{"formula": "Sn2As2Se5", "sg": "P-3m1", "case": "S substituting for Se (next to 3 As), 1 in 20", "xc": "HISS", "calculated energy separation between the highest filled and lowest empty states [eV]": 0.431}